Within PBEsol on r²SCAN+rVV10 geometries, a shorted capacitor of wurtzite AlN (0001) between Nb-ended NbN(111) electrodes (8 cation planes thick, rock-salt NbN strained to fit the film, abrupt single-domain model) (remark: not checked against measurements; an electrode reconstructed) is found to have an internal electric field along the film normal (positive along the polarization) of -2.8 MV/cm. Within PBEsol ΔSCF on r²SCAN geometries, N on O's site next to Sn on Ga's site in InGaZnO4 (space group P2/m) (Ga and Zn ordered in rows, charge 0, on the O site with 2 Ga at 1.88 to 2.15 Å and 2 Zn at 1.97 Å, atom: N with 1 Ga at 1.88 Å, 2 Zn at 1.95 to 1.96 Å and 1 Sn at 2.06 Å, part of the defect) (remark: such values missed their lab check) is found to have a N 1s XPS chemical shift vs. N on the O site (q = -1) of 0.72 eV. Within r²SCAN on r²SCAN+rVV10 geometries, a Cl atom (bonded to 3 F) of gaseous chlorine trifluoride (ClF3) (isolated, in vacuum) is found to have a Cl Bader charge (ground state) of 1.32 e and a final-state Bader charge of Cl, including the core-hole charge of 1.40 e. the gas-phase reaction BiH2(NMe2) → BiH2 + NMe2 was studied in PBE0-D3(BJ), where its Bi-N bond length to the leaving ligand in the reactant equals 2.143 Å, its sum of Wiberg-Mayer bond orders to the leaving ligand equals 0.86, its reciprocal of the compliance constant of the bond that breaks equals 212 N/m, its q_Bader(leaving ligand) in the reactant equals -0.46 e and its non-ZPE-corrected dissociation energy to fragments in their unrelaxed geometries equals 179 kJ/mol. Within PBEsol on HSE06 geometries, an indium vacancy in cubic In₂O₃ (charge +1, spin 1, on the In site with 6 O at a mean 2.19 Å, about C1 symmetry, nucleus: In with 5 O at 2.10 to 2.19 Å, 4.58 Å from the atom with the most spin, mean of 2 alike) (remark: a lower, rearranged state exists; the state is in doubt; the isotropic part lacks core polarization) is found to have an A_iso(¹¹⁵In) of -15.5 MHz and an axial hyperfine parameter b for indium-115 (with A∥ = a + 2b) of 0.46 MHz. Cl_O in amorphous In-Ga oxide (In:Ga = 3:1) (on a threefold O site with Ga (1.84, 1.88 Å) and In (2.18 Å) neighbors in the defect-free host, Fermi energy at the conduction band edge, with respect to ½Cl₂ and ½O₂) was studied in r²SCAN (remark: a learned potential made the glass; not checked against measurements; one site in one model), where its energy of formation for charge state +1 equals 1.99 eV. Within transition-state theory on r²SCAN+rVV10, the reaction Si-H + CH3OH → Si-OCH3 + H2 of one molecule with one Si-H bond in amorphous Si₄₄N₆₂H₂₆ (a model of SiN:H at 20 at.% H concentration) (at one 1.48 Å Si–H bond selected for a low transition-state energy, attacked Si coordinated by 1 H and 3 N, leaving H by 1 Si) (remark: not checked against measurements; the glass is a bond-switching model; may be several orders of magnitude too high; no tunnelling or back reaction) is found to have a base-10 logarithm of the unimolecular rate constant in s⁻¹ for reaction of the pre-reactive complex at 25 °C of -12.2 and a log10 of the reaction rate per bond in s⁻¹ at 25 °C, in equilibrium with the gas at 1 bar of -12.2. Within r²SCAN+rVV10, the ligand transfer F* + Hhfac → hfac* + HF, which hands hfac to a top Hf atom (originally bonded to 5 F and 3 O) on HfO₂(-111) (monoclinic, fluorinated surface, 18.3 F/nm²) (1.31 nm² slab cell) (remark: not checked against measurements; the starting site has a lower form; the surface is metastable, as it has a lower form) is found to have an adsorption energy of the unreacted molecule (negative = exothermic) of -0.92 eV, an overall reaction energy, separated reactants to separated products of -0.20 eV and an E(adsorbed products) − E(separated reactants) of -0.21 eV. the vapor-phase ligand metathesis of MoF₆ with AlCl₃ giving MoClF₅ and AlCl₂F was studied in transition-state theory with Eckart tunneling on ωB97M-V//ωB97X-D3(BJ) (ωB97X-V for some structures) (remark: not checked against measurements; overstated, as the saddle lies below the reactants), where its log₁₀ of the second-order rate constant (cm³ molecule⁻¹ s⁻¹) in the infinite-pressure limit at 100 °C equals -14.5, its log₁₀ of the second-order rate constant (cm³ molecule⁻¹ s⁻¹) in the infinite-pressure limit at 200 °C equals -14.4, its log₁₀ of the second-order rate constant (cm³ molecule⁻¹ s⁻¹) in the infinite-pressure limit at 300 °C equals -14.4 and its log₁₀ of the second-order rate constant (cm³ molecule⁻¹ s⁻¹) in the infinite-pressure limit at 400 °C equals -14.3. wurtzite AlN co-doped with Mg (8.33% of cation sites) and Si (8.33% of cation sites) ((0001) growth plane, -3% biaxial strain, disorder represented by a single quasi-random Al₄₀Mg₄Si₄N₄₈ supercell) was studied in r²SCAN (remark: not checked against measurements), where its cell parameter a equals 3.019 Å and its unit-cell parameter c equals 5.070 Å. a free-standing (111) film of 8 cation layers cut from cubic (Fm-3m) ZrO2 (bare, held to its symmetry) was studied in LDA on r²SCAN+rVV10 geometries (remark: not checked against measurements), where its total energy of the corresponding bulk phase relative to the bulk m-phase (P21/c) equals 94.9 meV per cation. atomic H on Cp-precovered Ru(0001) (2.5 Cp/nm²) (slab cell with a surface area of 1.59 nm²) was studied in rev-vdW-DF2 (remark: this method missed its lab check on clean surfaces; the clean surface's cell may differ in width), where its adsorption energy relative to that on the clean surface (positive = destabilized) equals -0.12 eV. the transition structure for the gas-phase insertion reaction between SiH₂Cl₂ and SiF₂ to give SiHCl₂SiHF₂ (on the singlet potential energy surface) was studied in ωB97X-D3(BJ), where its interatomic distance R(Si-H) of the cleaving bond equals 1.69 Å, its order of the breaking silicon-hydrogen bond from Mayer analysis equals 0.49, its incipient Si–Si bond length equals 2.33 Å, its Mayer bond order of the nascent Si–Si bond equals 0.87, its r_Si–H (forming bond) equals 1.84 Å and its Mayer bond order of the forming Si-H bond equals 0.43. GaAs (F-43m) with Mg on 3.7% of the Ga sites (8.1×10²⁰ cm⁻³) (periodic array of neutral dopants, at the undoped r2SCAN lattice, no spin-orbit coupling) was studied in TASK on r²SCAN geometries (remark: the same calculation in HSE06 missed its lab check), where its optical band gap widening of the undoped host with the same number of holes in the rigid-band model equals 0.465 eV, its conductivity effective mass of the undoped host with the same number of holes in the rigid-band model equals 0.404 m₀ and its bare plasma energy for the same number of holes in the rigid bands of the undoped host equals 1.67 eV. monoclinic HfO₂ of space group P21/c doped with Gd at a 6.25% cation-site fraction and F at a 3.12% anion-site fraction (unstressed, disorder represented by a single Hf₃₀Gd₂O₆₂F₂ quasirandom cell) was studied in LDA, where its mean static relative permittivity at constant strain equals 17.2, its lowest principal static dielectric constant at constant strain equals 14.4, its middle principal static relative permittivity at fixed strain equals 17.8 and its largest principal static εr at constant strain equals 19.5. TiO₂ in the rutile structure with Zn on 1 of the Ti sites and F on 2 of the O sites in 8 formula units (lowest arrangement found, stress-free, space group C2/m, the ideal rutile cell's axes a ≤ b, single domain at 0 K and fixed strain) was studied in LDA (remark: the same calculation in r2SCAN+rVV10 missed its lab check; undoped rutile TiO2 comes out much too soft), where its dielectric constant along b between fields of ±1 MV/cm equals 82.3, its electric-field-induced polarisation in the b direction under 1 MV/cm equals 7.20 μC/cm2 and its ESD at 1 MV/cm along b equals 3.48 J/cm³.